According to rev-vdW-DF2, NH2 adsorbed on Ru(0001) precovered with 1.3 dmpd per nm² (1.59 nm² cell, dmpd: 2,4-dimethylpentadienyl) (remark: this method missed its lab check on clean surfaces) has a formation energy w.r.t. NH3(g) + H2(g) of -0.62 eV.